wurtzite AlN in P63mc, Ca on Al's site next to Mg on Al's site, charge +1, spin 3/2, about Cs symmetry, nucleus: Al with 4 N at 1.86 to 1.89 Å, 1.86 Å from the atom with the most spin, mean of 2 alike | DD-PBE0 on HSE06 geometries (remark: a state with opposed spins is lower; the ground state is unsure; the isotropic part lacks core polarization) | isotropic ²⁷Al hyperfine coupling a -8.88 MHz | axial ²⁷Al hyperfine coupling b (A∥ = a + 2b) 0.28 MHz
sapphire (alumina), lanthanum-vacancy pair (La_{Al}–Vac_{O}), charge +1, spin 1/2, about C1 symmetry, nucleus: Al with 5 O at 1.78 to 2.00 Å, 2.94 Å from the atom with the most spin | HSE (remark: the isotropic part lacks core polarization) | isotropic ²⁷Al hyperfine coupling a 83.7 MHz | axial ²⁷Al hyperfine coupling b (A∥ = a + 2b) 10.6 MHz